First-principles data

| formula | symmetry | case | method | result |
|---|---|---|---|---|
| GaPtBa₂ | R3m | - | DFT-PBEsol | density of states within about 0.4 eV of the Fermi level 0.874 states/eV per atom |
| Si7C | I-42m | (100) surface, 10.3 Å film | DFT (LDA) | ionization energy 4.95 eV |
| PbZnYb | - | (101̄0) surface slab, about 8 Å thick | hybrid DFT (HSE06) | density of states within about 0.2 eV of the Fermi level 0.503 states/eV per atom |
| CoRu₄ | - | (0001) surface slab, about 11 Å thick ({111} on the underlying cubic axes), with Ir for the outermost Ru | hybrid DFT (HSE06) | net magnetic moment 0.74 μB/atom |
| YAg2Al2 | P4/nmm | (110) surface, 6.4 Å film | PET-OMAD-S (machine-learned potential) | surface energy 1.28 J/m2 |
| Mg2C3 | Pnnm | Ag substituting for Mg, 1 in 16 | DFT (r2SCAN) | lattice constant a 5.305 Å; lattice constant b 6.482 Å; lattice constant c 3.673 Å; mean distance from the doped site to its 5 nearest neighbours 2.399 Å; change in volume per atom 0.831 % |
| Tl₂BaS₂ | R3̄m | - | r²SCAN+rVV10 | elastic constant C44 25.37 GPa; Poisson's ratio (Hill average) 0.272 |
| GaTa₂Hf₂Si | C2 | - | DFT-PBEsol | transverse speed of sound in a polycrystal 2.964 km/s; elastic Debye temperature 378.4 K |